First-principles data

compound	symmetry	theory	remark	E_f [eV/atom]	measured
1T-SnSe2	#164	PET-OMAD-S (machine-learned potential)	-	-0.35	formation enthalpy = -124.7 kJ/mol (298 K)
VBr2Cl	#40	r²SCAN	doubtful: it includes the strain energy of another functional's geometry	-1.39	-